r2SCAN+SOC gives the (11-20) surface of BaSc2S3 in #164 (9.5 Å thick layer) a surface energy of 0.82 J/m2.
BEEF-vdW predicts that the (100) surface of Rb2PtTe2 in #71 (4.0 Å thick layer) (remark: doubtful: it includes the strain energy of another functional's geometry) has a surface energy of 0.45 J/m2.
GGA-PBEsol gives the (10-10) surface of MoPd5 in #189 (8.3 Å thick layer) a surface energy of 2.05 J/m2.
r2SCAN meta-GGA predicts that the (11-20) surface of RuNi in #156 (5.2 Å thick layer) (remark: doubtful: it includes the strain energy of another functional's geometry) has a surface energy of 2.81 J/m2.
r2SCAN meta-GGA gives the (101) surface of Ba4Ga in #87 (11.6 Å thick layer) a surface energy of 0.50 J/m2.
GGA-PBEsol predicts that the (001) surface of AuIn in #63 (12.8 Å thick layer) has a surface energy of 0.92 J/m2.
r2SCAN meta-GGA gives the (11-20) surface of Fe3CoNi in #160 (7.4 Å thick layer) (remark: not the ground state; doubtful: it includes the strain energy of another functional's geometry) a surface energy of 2.22 J/m2.
r2SCAN+rVV10 gives the (110) surface of Ta2Co2AlSb in #122 (4.1 Å thick layer) (remark: doubtful: it includes the strain energy of another functional's geometry) a surface energy of 2.57 J/m2.